DFT results

TASK predicts that a regular Si-Si bond with added 2 F near the interface of SiO2 on Si(001) (model 2) (at a depth of 1.9 Å in the Si from interface 1) (remark: one site in one model; a metastable level in HSE06; the defect moves or rebonds away from this site; the same calculation in HSE06 missed its lab check) has a thermodynamic transition level ε(+2/+1) relative to the Si valence band maximum of 0.85 eV. ωB97M-V//r2SCAN+rVV10 predicts that CH3COOH/InP(110) (clean surface) (intact molecule, surface coverage 0.68 nm^-2) (remark: the same calculation in r2SCAN+rVV10 missed its lab check) has an energy of adsorption, negative when adsorption is favorable of -1.14 eV. rev-vdW-DF2//r2SCAN+rVV10 predicts that the reaction SiH2Cl* + H* → SiH2* + HCl(g) (elimination from an adsorbed fragment; the group's Cl leaves with the other site's H, and its Si atom bonds to that site) at two bonded surface atoms (Si-SiH2Cl and Si-H) on otherwise H-covered Si(110) (1.25 nm² cell) (remark: not checked against measurements; a lower path may exist) has an activation energy of 2.69 eV and an energy barrier of the reverse surface reaction, from adsorbed products of 0.49 eV. r2SCAN+rVV10 predicts that the etch step (*O)3SiF + HCl(g) → (*O)2SiClF + *OH (HCl breaking the Si-O back bond) on amorphous SiO2 with 4.1 OH per nm² (at a site where one Si atom starts bonded to F at 1.59, O at 1.60, O at 1.63, O at 1.63 Å, 1.45 nm² cell) (remark: one patch of a glass that a learned potential made; one site of one small amorphous model; the reference surface relaxed to a lower form; the surface is metastable, as it has a lower form) has a Bader charge of the reacting Si atom in the activated complex of 3.31 e, a Bader charge of the reacting O atom in the activated complex of -1.57 e, a Bader charge of the reacting Cl atom in the activated complex of -0.72 e and a Bader charge of the reacting H atom in the activated complex of 0.66 e. HSE06 (relaxed in HSE06) gives an O vacancy in amorphous In-Ga oxide (In:Ga = 1:1) (mean over sites, Fermi level at the conduction band minimum, against ½O2) (remark: a learned potential made the glass; not checked against measurements) a defect formation energy, q = +2 of 3.11 eV. r2SCAN meta-GGA predicts that an unsupported (111) film with a thickness of 0.81 nm, made of RhSi (space group P2_13) (12 atomic layers thick, inequivalent surfaces, Rh termination on top, cleaved 0.81 Å above the next Si plane, current in the [10-1] direction at 300 K) (remark: not checked against measurements; very sensitive to the Fermi level) has a ballistic-limit G/W (chemical potential shift Δμ = -0.2 eV) of 2.64 G₀/nm, a ballistic-limit G/W (chemical potential shift Δμ = -0.1 eV) of 3.75 G₀/nm, a ballistic-limit G/W (chemical potential shift Δμ = +0.1 eV) of 1.31 G₀/nm and a ballistic-limit G/W (chemical potential shift Δμ = +0.2 eV) of 0.0780 G₀/nm. r2SCAN+rVV10 predicts that Zr-doped wurtzite GaN with Zr on 12.5% of cation sites and charge-compensating vacancies on 4.17% of cation sites (cell and ions relaxed to zero stress, single Ga40Zr6N48 SQS cell) (remark: not checked against measurements) has a piezoelectrically stiffened longitudinal sound velocity along the c axis of 7.14 km s⁻¹. r2SCAN + T-matrix and Boltzmann transport gives a P_O center in corundum-type Ga2O3 (-1 charge state, 1 × 10²⁰ defects per cm³, at 300 K within the relaxation time approximation, excluding scattering by free carriers) (remark: this method missed its lab check on dopants that give free carriers; the defect's scattering is probably a little low) a frequency up to which the spectral thermal conductivity integrates to 50% of κ_lat of 2.3 THz and a phonon MFP at 50% thermal conductivity accumulation of 60 nm.